DFT results

When La₃SnO₆ (No. 148) is calculated with r2SCAN meta-GGA, the ρ_calc is 5.99 g cm⁻³, the energy relative to competing phases is 104 meV atom⁻¹ and the cohesive energy (E_coh) is 6.34 eV atom⁻¹. We ran r2SCAN meta-GGA on Be₇GeN₆ (No. 21) and found that its enthalpy of formation is -1.0 eV atom⁻¹. We ran r²SCAN+U on Mg₃TiO₄ (No. 139) and found that its magnetic moment is 0.0 μB per atom. When mitrofanovite Pt₃Te₄ (No. 166) is calculated with the Boltzmann equation for a metal (r²SCAN, scaled by Ziman's formula, with PBEsol's spin-orbit correction), the phonon contribution to the resistivity at 77 K from Ziman's formula with the r2SCAN functional and any spin-orbit coupling (SOC) correction is 4.59 uOhm cm.